Calculated properties

Mg2TaAlB8 (P6/mmm, no. 191), neutral aluminum-on-tantalum antisite (AlTa), 48-atom supercell by revTPSS -> DOS within ~0.4 eV of EF 0.130 states/eV per atom